Simulation summary

crystal & symmetry & system & theory & remark & hole effective mass (harmonic mean over directions) [mₑ] \\
\hline
InGa2AlSe4 & P3m1 & +2% biaxial strain in the (0001) plane & PBE+D4 & - & 0.176 \\
1:2 ordered perovskite barium magnesium niobate & - & - & DFT-r2SCAN & doubtful & 1.297 \\
Ga8Se5S3 & No. 156 & - & r2SCAN+D3(BJ)-ATM & - & 0.392 \\
Y3O4Cl & P4/mmm & - & DFT-PBEsol & doubtful & 1.124 \\
In2GaAlN4 & No. 82 & - & DFT-r2SCAN & - & 0.409 \\
zirconium titanate (ZrTiO4) & No. 11 & - & DFT-PBEsol & doubtful: the cell's symmetry or starting geometry may have kept it from a lower structure & 2.005 \\
LuNaSSe & I41md & - & PBE+rVV10L & - & 0.514 \\
Mg6ZnS7 & No. 166 & - & DFT-PBE & - & 0.959 \\